Simulation summary

DFT-PBEsol gives Sc$_3$SbSe$_2$ (C2/c) an average DOS within approximately ±0.4 eV of the Fermi level of 0.531 states/eV per atom.

hybrid DFT (HSE06) gives the Mo$_{\mathrm{Bi}}$ defect in La$_4$GeBiTe$_2$ (P2/m) (1 in 4) an average DOS within approximately ±0.4 eV of the Fermi level of 0.164 states/eV per atom.

r2SCAN+SOC gives the Mg$_{\mathrm{Al}}$ defect in Ta$_3$AlC$_2$ MAX phase (1 in 8) an average DOS within approximately ±0.4 eV of the Fermi level of 0.240 states/eV per atom.

DFT (r2SCAN) predicts that the Zn$_{\mathrm{Ag}}$ defect (site 3 of 4) in Ag$_2$Cu$_3$In (P3m1) (1 in 16) (remark: doubtful: it relaxed to a cell whose proportions differ from the given one's by over 8%) has an average DOS within approximately ±0.4 eV of the Fermi level of 0.297 states/eV per atom.

DFT-PBEsol gives a neutral Sr vacancy in SrAgGe3 (I4mm) (25-atom cell) an average DOS within approximately ±0.4 eV of the Fermi level of 0.320 states/eV per atom.

DFT-PBEsol gives the Ni$_{\mathrm{Ir}}$ defect in Ir$_2$Rh$_7$ (P$\bar{3}$1m) (1 in 6) an average DOS within approximately ±0.4 eV of the Fermi level of 1.303 states/eV per atom.

hybrid DFT (HSE06) gives the As$_{\mathrm{Pb}}$ defect in PtPb$_2$ (I4/mcm) (1 in 16) an average DOS within approximately ±0.4 eV of the Fermi level of 0.413 states/eV per atom.

hybrid DFT (HSE06) gives the neutral V$_{\mathrm{Y}}$ defect in LaYPS (R3m) (52-atom cell) an average DOS within approximately ±0.4 eV of the Fermi level of 0.262 states/eV per atom.

HSE12 predicts that the Mn$_{\mathrm{Co}}$ defect in TiCoNiZn (I$\bar{4}$m2) (1 in 8) has an average DOS within approximately ±0.4 eV of the Fermi level of 0.278 states/eV per atom.

r2SCAN+rVV10 gives the Se$_{\mathrm{P}}$ defect in CaRuFeP$_2$ (I$\bar{4}$m2) (1 in 10) an average DOS within approximately ±0.4 eV of the Fermi level of 0.396 states/eV per atom.

optB88-vdW predicts that the Bi$_{\mathrm{Te}}$ defect (site 2 of 7) in Ti$_2$Mo$_2$SeTe$_7$ (P3m1) (1 in 21) has an average DOS within approximately ±0.4 eV of the Fermi level of 0.449 states/eV per atom.

DFT-PBEsol gives VZnCd2Ga3 (C2/m) an average DOS within approximately ±0.4 eV of the Fermi level of 0.365 states/eV per atom, a Hill shear modulus of 52.09 GPa, a Young's modulus (Voigt–Reuss–Hill average) of 131.8 GPa, a highest zone-center phonon frequency of the computed cell of 256.5 cm^-1, a ν (Hill average) of 0.265 and a longitudinal wave speed c$_L$ in a polycrystal of 4.655 km s⁻¹.

DFT-PBEsol gives As substituting for Ge in Hf3GeCN (P-3m1) (1 in 6) an average DOS within approximately ±0.4 eV of the Fermi level of 0.326 states/eV per atom.

DFT (r2SCAN) gives CrFe$_8$Ga$_3$ (P$\bar{1}$) (middle pair) (remark: doubtful) an average DOS within approximately ±0.4 eV of the Fermi level of 0.596 states/eV per atom, a spin polarization ratio near the Fermi energy of -30.21 %, a net spin magnetisation per cell of 32.25 μB and a largest atomic spin magnetic moment of 2.767 μB.

r2SCAN+SOC gives the neutral V$_{\mathrm{Pt}}$ defect (site 5 of 5) in Mg$_3$WPt$_{12}$ (P4/mmm) (32-atom cell) an average DOS within approximately ±0.4 eV of the Fermi level of 0.649 states/eV per atom.

DFT-PBEsol predicts that the Lu$_{\mathrm{Y}}$ defect in Y$_2$Pt$_2$Bi (P4/mbm) (1 in 12) (remark: doubtful) has an average DOS within approximately ±0.4 eV of the Fermi level of 0.412 states/eV per atom.

mBEEF gives the Co$_{\mathrm{Ir}}$ defect (4-fold site) in Mg$_2$Ir$_5$AlB$_2$ (P4/mbm) (1 in 20) an average DOS within approximately ±0.4 eV of the Fermi level of 0.300 states/eV per atom.

vdW-DF-C09 predicts that Ti$_6$C$_2$N (P4$_2$/mnm) has an average DOS within approximately ±0.4 eV of the Fermi level of 0.620 states/eV per atom.

DFT (r2SCAN) gives ZrTi$_3$V$_2$C$_6$ (C2/m) an average DOS within approximately ±0.4 eV of the Fermi level of 0.342 states/eV per atom.

mBEEF gives CrSb$_3$Se$_6$S$_2$ (C2/m) an average DOS within approximately ±0.4 eV of the Fermi level of 0.292 states/eV per atom, a spin polarization ratio near the Fermi energy of -4.74 % and a largest atomic spin magnetic moment of 2.911 μB.

r2SCAN+SOC predicts that a neutral Ta vacancy in Ta2RhC (R-3m) (28-atom cell) has an average DOS within approximately ±0.4 eV of the Fermi level of 0.525 states/eV per atom.

DFT-PBEsol predicts that the neutral V$_{\mathrm{Zn}}$ defect in La$_2$Ni$_2$Zn (Immm) (30-atom cell) has an average DOS within approximately ±0.4 eV of the Fermi level of 0.828 states/eV per atom.

DFT (r2SCAN) predicts that P substituting for N in Ba2IrAgN (P4/mmm) (1 in 6) has an average DOS within approximately ±0.4 eV of the Fermi level of 0.379 states/eV per atom.

DFT-PBEsol predicts that TaAlCoCu$_3$ (R3m) has an average DOS within approximately ±0.4 eV of the Fermi level of 0.500 states/eV per atom.

DFT (r2SCAN) predicts that the neutral Ar$_{\mathrm{i}}$ defect in Sc$_3$ZnO (Pm$\bar{3}$m) (40-atom cell) has an average DOS within approximately ±0.4 eV of the Fermi level of 0.507 states/eV per atom.

r2SCAN+D3(BJ) gives the neutral Bi$_{\mathrm{Mg}}$ defect (site 3 of 5) in Mg$_{14}$InBi (P4/mmm) (32-atom cell) an average DOS within approximately ±0.4 eV of the Fermi level of 0.395 states/eV per atom.

DFT (r2SCAN) gives the neutral O$_{\mathrm{i}}$ defect in Ti$_7$CuAl$_6$ (P2/m) (28-atom cell) an average DOS within approximately ±0.4 eV of the Fermi level of 0.792 states/eV per atom.

hybrid DFT (HSE06) predicts that the Ni$_{\mathrm{V}}$ defect in ZnV$_2$O$_4$ (I4$_1$/amd) (1 in 8) (remark: not the ground state) has an average DOS within approximately ±0.4 eV of the Fermi level of 0.001 states/eV per atom, a net spin magnetisation per cell of 15 μB and a largest atomic spin magnetic moment of 1.732 μB.

hybrid DFT (HSE06) gives a neutral Pt vacancy (next to 2 Ga, 8 Pt and 2 Y) in YPt6Ga (P4/mmm) (32-atom cell) an average DOS within approximately ±0.4 eV of the Fermi level of 0.436 states/eV per atom.

DFT-PBEsol predicts that Cd substituting for Mg in MgYIn (P31m) (1 in 9) has an average DOS within approximately ±0.4 eV of the Fermi level of 0.342 states/eV per atom.

DFT (r2SCAN) gives a neutral In vacancy in MnCo4In (F-43m) (24-atom cell) an average DOS within approximately ±0.4 eV of the Fermi level of 0.824 states/eV per atom, a spin polarization ratio near the Fermi energy of -58.80 % and a largest atomic spin magnetic moment of 3.877 μB.

vdW-DF-C09 gives Pt4InP (P4/mmm) an average DOS within approximately ±0.4 eV of the Fermi level of 0.323 states/eV per atom.